Calculated properties

We ran r2SCAN on the (101) perovskite-type AgTiO2F surface (another cut) (remark: perhaps lowered by a distortion) and found that its surface energy is 0.77 J/m2.

When the (010) surface of B33 TiNi (Cmcm) is calculated with the study of adsorption in the RPA (on RPBE's orbitals and structures), the energy of CO on one atom less that at its best other site, in the RPA is 0.53 eV.

We ran HSE06 on orthorhombic lanthanum bismuth aluminum oxide (LaBiAl2O6) (Cmc21, #36) and found that its calculated least direct gap is 4.48 eV.

When orthorhombic strontium lanthanum copper selenide (SrLaCuSe3) (Pnma, #62) is calculated with r2SCAN+rVV10, the mean surface energy of the equilibrium shape is 0.65 J/m², the share of the equilibrium shape on its main form of face is 35 %, the flatness of the equilibrium shape is 1.02, the elongation of the equilibrium shape is 1.15, the sphericity of the equilibrium shape is 0.90 and the formation energy of a 5 nm particle is -1.697 eV per atom.

We ran HSE06 on monoclinic AgGa15O16F16 (P2, #3) and found that its calculated least direct gap is 3.19 eV.

When orthorhombic NaGaOS (Cmc21, #36) is calculated with r2SCAN+rVV10, the bulk modulus is 52 GPa.

When AgGaS2 (I-42d) is measured, the shear modulus is 19 GPa and the Young's modulus is 52 GPa. When chalcopyrite silver thiogallate (I-42d, #122) is calculated with r2SCAN+rVV10, the shear modulus is 18 GPa and the Young's modulus is 51 GPa.

As measured, PbCrO4 (P21/c) has a formation enthalpy of -930.9 kJ/mol (298.15 K). We ran r2SCAN on tetragonal lead chromate (PbCrO4) (I41/amd, #141) and found that its formation energy is -1.76 eV/atom.

When trigonal beryllium gallium nitride (BeGa2N2) (P3m1, #156) is calculated with r2SCAN, the density is 5.36 g/cm³, the energy above competing phases is 264 meV/atom and the cohesive energy is 4.30 eV/atom.

When the (012) surface of Sc17Ti4Ta4C21 (P-1) is calculated with r2SCAN, the surface energy is 2.06 J/m2.

When tetragonal sodium yttrium sulfide (NaYS4) (P4/nbm, #125) is calculated with rev-vdW-DF2, the density is 3.26 g/cm³ and the energy above competing phases is 22 meV/atom.

We ran r2SCAN on the (112) surface of CrB-type ZrAl (Cmcm) and found that its surface energy is 1.89 J/m2.

We ran HSE06 on SrGe4O9 (P321) and found that its calculated least direct gap is 5.16 eV.

We ran an optimally tuned hybrid (PBE-based) on Ca7PbSe6S2 (P4/mmm) and found that its tuned share of exact exchange at short range is 30.7 % and its spread of the Wannier function that it's tuned on is 3.64 Å².

We ran r2SCAN on the (110) facet of cubic ZrTaRu2 intermetallic (Fm-3m, #225) and found that its surface energy is 1.95 J/m2.

We ran HSE06 on tetragonal calcium beryllium aluminum nitride (CaBe2Al2N4) (P4/m, #83) and found that its calculated least direct gap is 4.34 eV.

We ran r2SCAN on orthorhombic yttrium magnesium oxide (YMgO) (Cmce, #64) and found that its shear modulus is 23 GPa and its Young's modulus is 61 GPa.

When monoclinic ZnReSiO2N2 (Cm, #8) is calculated with PBEsol, the bulk modulus is 256 GPa.

When monoclinic tribarium tungstate (Ba3WO6) (P21/c, #14) is calculated with r2SCANh, the net magnetic moment is 0.00 μB/atom.

When monoclinic Sr24MnNbW6N32 (Cm, #8) is calculated with r2SCANh, the net magnetic moment is 0.00 μB/atom.

When rhombohedral magnesium scandium hafnium telluride (Mg3Sc6Hf2Te16) (R3m, #160) is calculated with r2SCAN+rVV10, the net magnetic moment is 0.00 μB/atom.

When the (112) surface of Li3In7P8 (I-4m2) is calculated with r2SCAN+rVV10 (remark: may be polar), the surface energy is 0.85 J/m2.

When monoclinic ordered K1.5Na0.5SnO3 (C2/m, #12) is calculated with r2SCAN, the density is 4.64 g/cm³, the energy above competing phases is -26 meV/atom and the cohesive energy is 4.11 eV/atom.

When tetragonal zirconium antimonide (Zr2Sb) (I4/mmm, #139) is calculated with r2SCAN, the formation energy is -0.74 eV/atom.

We ran HSE06 with spin-orbit coupling on monoclinic Cu2CdGeTeSe3 (Cm, #8) and found that its excess of the least direct gap over the band gap by HSE06 with spin-orbit coupling is 0.00 eV and its narrowing of HSE06's band gap by spin-orbit coupling is 0.12 eV.

We ran r2SCAN on tetragonal CsSiTe2 (I-42m, #121) and found that its calculated least direct gap is 2.28 eV.

When tetragonal La2NTe (P4/nmm, #129) is calculated with r2SCAN, the formation energy is -1.72 eV/atom.

When tetragonal AgZnSiO2(BO3) (I-4, #82) is calculated with r2SCAN, the formation energy is -2.04 eV/atom.

We ran r2SCAN on cubic Ce3CmO8 (Pm-3m, #221) and found that its volume is 13.3 Å³/atom.

When monoclinic Mo3(OH)I5 (C2/c, #15) is calculated with r2SCAN, the volume is 31.2 Å³/atom.

We ran r2SCAN on the (110) surface of Cs2TiTeS2 (Cmcm) and found that its surface energy is 0.21 J/m2.

When hexagonal silver aluminum oxide (AgAlO2) (P63/mmc, #194) is calculated with an optimally tuned hybrid (PBE-based, with a spin-orbit correction), the calculated excess of the least direct gap over the band gap, by the optimally tuned hybrid is 1.20 eV.